First-principles data

* CoTiRuO6 [P-31c]: HSE calculated band gap E<sub>g</sub> 1.43 eV
* glassy Cu<sub>52</sub>Zr<sub>48</sub>: r²SCAN (remark: a learned potential made the glass; the density missed its lab check) mean coordination by solid-angle shells 12.047, mean bond length by solid-angle shells 2.886 Å
* tantalum iron boride TaFeB<sub>2</sub> [Pnma]: r²SCAN with spin–orbit coupling magnetocrystalline anisotropy constant 0.58 MJ/m³, magnetocrystalline anisotropy energy 0.14 meV per magnetic atom
* gold tin fluoride Au<sub>2</sub>SnF<sub>8</sub> [P-1]: r²SCAN+rVV10 shifted to the HSE06 gap V<sub>d</sub> 11
* magnesium titanium tin carbide MgTi<sub>4</sub>SnC<sub>2</sub> [P-6m2]: r²SCAN C<sub>44</sub> 57.9 GPa
* intermetallic LaFe<sub>3</sub>Al<sub>9</sub> [C2/m]: r²SCAN with spin–orbit coupling magnetocrystalline anisotropy constant 0.017 MJ/m³, magnetocrystalline anisotropy energy 0.0073 meV per magnetic atom, anisotropy field 0.15 T, magnetic hardness parameter 0.50, theoretical (BH)_max 17 kJ/m³
* intermetallic TiTaMnFe [P4mm]: r²SCAN with spin–orbit coupling m<sub>orb</sub>(Ta) for M ∥ c -0.010 μ_B, m<sub>orb</sub>(Mn) for M ∥ c -0.001 μ_B, m<sub>orb</sub>(Fe) for M ∥ c 0.014 μ_B, m<sub>orb</sub>(Ti) for M ∥ [110] -0.008 μ_B, m<sub>orb</sub>(Ta) for M ∥ [110] -0.008 μ_B
* PuHCl<sub>3</sub> [P-1]: r²SCAN+rVV10 magnitude of m<sub>s</sub>(Pu) with SOC 4.50 μ_B, net spin moment with SOC 4.85 μB per formula unit